Crystal	Space group	System	Functional	Remark	Energy relative to the P3m1 order with 25% unlike pairs [meV/atom]
HfSSe	P-3m1	P-3m1 order with 38% unlike pairs	optB88-vdW	-	-3.132
mercury zinc selenide (HgZnSe2)	No. 156	P3m1 ordering, 38% unlike pairs	HSE06	doubtful: it includes the strain energy of another functional's geometry	0.367
GeSiC2	P3m1	P3m1 order with 38% unlike pairs	LDA	doubtful: it includes the strain energy of another functional's geometry	-3.400
indium gallium phosphide (InGaP2)	No. 156	P3m1 ordering, 38% unlike pairs	LDA	-	-0.106
TiSiC2	No. 186	P3m1 ordering, 50% unlike pairs	PET-OMAD-S (machine-learned potential)	-	50.44
In2PAs	No. 156	P3m1 ordering, 38% unlike pairs	GFN1-xTB (tight binding)	-	-2.560
indium gallium nitride (InGaN2)	No. 156	P3m1 ordering, 12% unlike pairs	PBE	doubtful: it includes the strain energy of another functional's geometry	-1.228
GaAlN2	P3m1	P3m1 order with 50% unlike pairs	r2SCAN	doubtful: it includes the strain energy of another functional's geometry	-0.303
Ga2NP	P3m1	P3m1 order with 50% unlike pairs	PBEsol	doubtful: it includes the strain energy of another functional's geometry	19.21
HfSiC2	P3m1	P3m1 order with 38% unlike pairs	optB88-vdW	-	23.96